* silanol-terminated SiO$_2$(101) in the α-cristobalite structure, α$_{OH}$ = 4.9 OH/nm² (single silanols only), reaction O-AlMe(OiPr)* + O3 → O-Al(OiPr)(OOOMe)* (oxidant's insertion; following O-H* + AlMe2(OiPr) → O-AlMe(OiPr)* + CH4; the grafted Al is bonded to one O and one OH of the surface), 1.63 nm² cell: transition-state theory on rev-vdW-DF2//r2SCAN+rVV10 (remark: not checked against measurements; a barrierless path may exist; a lower path may exist; one determinant describes ozone poorly) log10 of the gas-surface reaction rate in s⁻¹ per free site at a reactant gas pressure of 1 Torr and 100 °C 3.6, log10 of the gas-surface reaction rate in s⁻¹ per free site at a reactant gas pressure of 1 Torr and 200 °C 3.2, log10 of the gas-surface reaction rate in s⁻¹ per free site at a reactant gas pressure of 1 Torr and 300 °C 3.1, log10 of the gas-surface reaction rate in s⁻¹ per free site at a reactant gas pressure of 1 Torr and 400 °C 3.0, log10 k (s⁻¹) for barrier crossing from the adsorbed state, 100 °C 11.1, log10 k (s⁻¹) for barrier crossing from the adsorbed state, 200 °C 11.3
* otherwise hydrogen-terminated Si(110) surface, reaction SiHCl3(g) → SiHCl2* + Cl* (dissociative adsorption) at two top atoms that surface each other across a trough (bare Si and bare Si), 1.25 nm² cell: transition-state theory on HSE06-D3(BJ)//r2SCAN+rVV10 (remark: r2SCAN+rVV10 missed its lab check on barriers) log10 of the gas-surface reaction rate in s⁻¹ per free site at a reactant gas pressure of 1 Torr and 400 °C 2.0, log10 of the gas-surface reaction rate in s⁻¹ per free site at a reactant gas pressure of 1 Torr and 600 °C 1.9, log10 of the gas-surface reaction rate in s⁻¹ per free site at a reactant gas pressure of 1 Torr and 800 °C 1.9, log10 of the gas-surface reaction rate in s⁻¹ per free site at a reactant gas pressure of 1 Torr and 1000 °C 1.9, log10 k (s⁻¹) for barrier crossing from the adsorbed state, 400 °C 9.9, log10 k (s⁻¹) for barrier crossing from the adsorbed state, 600 °C 10.4
* Si(001)-(2×1) with all other surface sites capped by H, reaction SiH3CH3(g) → SiH3* + CH3* (dissociative adsorption) at the two atoms of one dimer (bare Ge and bare Ge), 2.36 nm² cell: transition-state theory on rev-vdW-DF2//r2SCAN+rVV10 (remark: r2SCAN+rVV10 missed its lab check on barriers) log10 of the gas-surface reaction rate in s⁻¹ per free site at a reactant gas pressure of 1 Torr and 400 °C -6.3, log10 of the gas-surface reaction rate in s⁻¹ per free site at a reactant gas pressure of 1 Torr and 600 °C -4.4, log10 of the gas-surface reaction rate in s⁻¹ per free site at a reactant gas pressure of 1 Torr and 800 °C -3.1, log10 of the gas-surface reaction rate in s⁻¹ per free site at a reactant gas pressure of 1 Torr and 1000 °C -2.2, log10 k (s⁻¹) for barrier crossing from the adsorbed state, 400 °C 1.4, log10 k (s⁻¹) for barrier crossing from the adsorbed state, 600 °C 3.9